Formula, Space group, System, Theory, Remark, Result
ZrNb2Si2C5, "R3m, #160", -, HSE06 hybrid DFT, -, volume 13.0 Å³ per atom
Hf3TaC4, "P4/mmm, #123", -, DFT (PBEsol), -, density of states within about 0.2 eV of the Fermi level 0.193 states/eV per atom; shear modulus (Hill average) 208.2 GPa; Young's modulus (Hill average) 497.5 GPa; elastic constant C11 537.5 GPa; elastic constant C12 165.8 GPa; elastic constant C13 110.0 GPa
ordered Rb0.5Li0.5Cl, "P4/nmm, #129", -, r2SCAN meta-GGA, -, lattice constant a 4.767 Å; lattice constant c 9.159 Å; density 2.606 g/cm³; mean distance to the nearest neighbour 2.609 Å; shortest distance from Rb to its first shell of neighbours 3.276 Å; longest distance from Rb to its first shell of neighbours 3.926 Å
Ta2Pd, P4/nmm, at 2 GPa, HSE12s, -, calculated band gap 0.00 eV
Ba2SrIn, "P4/mmm, #123", -, PET-OMat-S (machine-learned potential), -, elastic constant C44 8.61 GPa; Poisson's ratio (Hill average) 0.249; longitudinal speed of sound in a polycrystal 2.513 km/s; transverse speed of sound in a polycrystal 1.452 km/s; elastic Debye temperature 130.5 K
indium pyrosilicate, "Fd-3m, #227", -, HSE06 hybrid DFT, -, lowest optical phonon at the zone centre (negative if imaginary) 41.15 cm⁻¹
LiTaOsGe, "F-43m, #216", at the lattice parameters of LiTaOsSi, DFT-LDA, -, calculated band gap 0.43 eV
In2Al5N4As3, Cm, -, DFT (PBEsol), -, volume 16.0 Å³ per atom
Sn3GeS2Se6, "P3m1, #156", "+1.6% biaxial strain in (0001), no Poisson relaxation", r2SCAN+D3(BJ), -, mean distance to the nearest neighbour 2.651 Å; shortest distance from Ge to its first shell of neighbours 2.619 Å; longest distance from Ge to its first shell of neighbours 2.621 Å
LiY2RuO6, "P21/c, #14", -, AM05, not the ground state; doubtful: it includes the strain energy of another functional's geometry, formation energy -2.43 eV per atom
Ga5P2AsSb2, "R3m, #160", -, MACE-MPA-0 (machine-learned potential), without LO-TO splitting, highest zone-center phonon 354 cm⁻¹
NbMoSi4, "C2/m, #12", under an applied pressure of 3 GPa, DFT (PBEsol), -, density of states within about 0.2 eV of the Fermi level 0.276 states/eV per atom
TaVCu6Zn4, "I4/mmm, #139", -, HSE06 hybrid DFT, -, volume 13.3 Å³ per atom
VMnAl2, "F-43m, #216", uniaxially strained by -1% along [110], HSE06 hybrid DFT, -, "calculated smallest direct gap 0.673 eV; energy relative to the unstrained cell 0.342 meV/atom; uniaxial stress, positive in tension -0.892 GPa"
ZrTaTi2, "Fm-3m, #225", -, DFT-LDA, -, calculated band gap 0.00 eV
Ba2YZrO6, "C2/m, #12", (001) in-plane biaxial strain of -2.4%, GAM, -, volume 16.0 Å³ per atom